Task: estimate the DFT (r2SCAN) result for ordered K0.5Rb0.5GdSeS [Pm, #6] (2 + 2 superlattice).
Answer: largest spin moment on one atom 6.770 μB

Q: What does optB88-vdW+U+SOC give for Gd2VAsO8 [Pmma, #51] (2 + 2 superlattice)?
A: The largest spin moment on one atom is 6.795 μB and the largest orbital moment on one atom, in size is 0.009 μB.

Q: What does hybrid DFT (HSE06) give for Ca2Eu2As2O [Cmm2, #35] (2 + 2 superlattice)?
A: The largest spin moment on one atom is 6.917 μB.

Task: estimate the PBEsol+SOC result for Eu2HFCl2 [P-4m2, #115] (1 + 1 superlattice).
Answer: largest spin moment on one atom 6.622 μB and largest orbital moment on one atom, in size 0.072 μB

Q: What does DFT-PBEsol give for NdYGa4Sb2 [P4/mmm, #123] (1 + 1 superlattice)?
A: The largest spin moment on one atom is 3.045 μB.

Q: What does hybrid DFT (HSE06) give for MgMnSe2 [P4/nmm, #129] (4 + 4 superlattice) (remark: not the ground state)?
A: The largest spin moment on one atom is 4.560 μB.

Q: What does hybrid DFT (HSE06) give for Zr2Mn2Co2SnPb [P-4m2, #115] (1 + 1 superlattice) (remark: not the ground state)?
A: The largest spin moment on one atom is 3.928 μB.

Task: estimate the hybrid DFT (HSE06) result for NaLiTiCrSe4 [P2/m, #10] (1 + 1 superlattice).
Answer: largest spin moment on one atom 3.174 μB

Q: What does DFT (r2SCAN) give for MnCdSe2 [P-3m1, #164] (3 + 3 superlattice) (remark: not the ground state)?
A: The largest spin moment on one atom is 4.395 μB.

Task: estimate the DFT-PBEsol result for Y2FeAu [P4/mmm, #123] (remark: doubtful).
Answer: largest spin moment on one atom 1.512 μB

Q: What does DFT (r2SCAN) give for CrMnO4 [Cmcm, #63] (remark: not the ground state)?
A: The largest spin moment on one atom is 3.968 μB.

Task: estimate the DFT-PBEsol result for Ag2AlFeCl6I2 [P1, #1] (2 + 2 superlattice).
Answer: largest spin moment on one atom 3.572 μB

Task: estimate the DFT (r2SCAN) result for MgMnMo2O8 [P2, #3] (1 + 1 superlattice).
Answer: largest spin moment on one atom 4.356 μB

Task: estimate the MGGAC result for RbGdSeS [P2/m].
Answer: largest spin moment on one atom 6.813 μB

Q: What does HISS give for GdAsO4 (gadolinium arsenate) [I41/amd, #141]?
A: The largest spin moment on one atom is 6.940 μB.

Q: What does DFT (LDA) give for Y3TiO [Pm-3m, #221] (remark: doubtful)?
A: The largest spin moment on one atom is 0.000 μB.